Calculated properties

| Compound | Symmetry | Case | Theory | Remark | Result | measured |
|---|---|---|---|---|---|---|
| HfSSe | P3m1 | at 2 GPa | PET-OMat-S+D3(BJ) (machine-learned potential) | without LO-TO splitting | top optical phonon 332 cm⁻¹ | - |
| Al1 Y2 Zn1 | Amm2, orthorhombic | - | DFT-HSE06 | - | energy of formation -0.43 eV per atom | - |
| C1 Ge4 Si1 | P3m1, trigonal | at p = 6 GPa | DFT (LDA) | without LO-TO splitting | top optical phonon 679 cm⁻¹ | - |
| SrMgTe2 | R-3m | - | HSE06+BSE | - | refractive index at 589 nm with excitons 3.069 | - |
| Mg2 Mo1 O8 Sc2 W1 | C2/m, monoclinic | - | DFT-r2SCAN | not the ground state; doubtful | mean electron mass 0.38 electron masses | - |
| Fr2 Ga2 O1 Sb2 | C2/m, monoclinic | - | DFT-PBEsol | - | shear modulus (Hill average) 15.69 GPa; Young's modulus (Hill average) 39.01 GPa; Poisson's ratio (Hill average) 0.243; longitudinal speed of sound in a polycrystal 2.660 km/s; transverse speed of sound in a polycrystal 1.550 km/s | - |
| As1 Pt1 Zn1 | F4̄3m, cubic | - | HSE03+SOC | - | bulk modulus 130 GPa | - |
| Lu1 Si2 Sr1 Zn2 | P3̄m1, trigonal | - | DFT-PBEsol | - | density of states within about 0.2 eV of the Fermi level 0.499 states/eV per atom; shear modulus (Hill average) 46.19 GPa; Young's modulus (Hill average) 114.1 GPa; elastic constant C11 163.0 GPa; elastic constant C12 39.19 GPa; elastic constant C13 46.63 GPa | - |
| Mg2 Sn3 | R3̄m, rhombohedral | - | DFT-HSE06 | without LO-TO splitting | top optical phonon 247 cm⁻¹ | - |
| F2 In1 Lu1 O2 | Pc, monoclinic | - | r2SCAN+D4 | - | volume 12.9 Å³ per atom | - |
| Al1 Pt1 W1 | P4/nmm, tetragonal | - | DFT-HSE06 | doubtful: it includes the strain energy of another functional's geometry | energy of formation -0.38 eV per atom | - |
| rutile HfO₂ | - | under biaxial strain of -1% in the (001) plane | DFT-PBEsol | - | lowest optical phonon at the zone centre (negative if imaginary) 95.27 cm⁻¹; mean lattice thermal conductivity at 300 K 23.28 W/(m K); lattice thermal conductivity across the c axis at 300 K 20.25 W/(m K); lattice thermal conductivity along the c axis at 300 K 29.35 W/(m K); mean lattice thermal conductivity at 300 K with a single isotope of each element 23.39 W/(m K) | unstrained HfO2 (monoclinic, P21/c): thermal conductivity 1.14 W/(m K); unstrained HfO2 (phase not stated): thermal conductivity 1.7 W/(m K), thermal conductivity 1.7 W/(m K) (typical insulator ceramic) |
| H-phase Ti₂AlC | - | - | DFT-r2SCAN | - | resistivity at 300 K 11.2 μΩ cm | resistivity 22.7 μΩ cm (ceramic) |
| Ag2 Al1 Cu1 | I4/mmm, tetragonal | at the lattice parameters of CuAg₂In | DFT-HSE06 | - | theoretical band gap 0.00 eV | - |
| Sc2 Se3 | Pnma, orthorhombic | under biaxial strain of +4.5% in the (001) plane | vdW-DF3-opt1 | - | energy relative to the unstrained cell 32.74 meV/atom; mean in-plane stress, positive in tension 5.302 GPa | - |
| C3 Si2 Zr1 | Imm2, orthorhombic | - | DFT-PBEsol | - | energy of formation -0.05 eV per atom | - |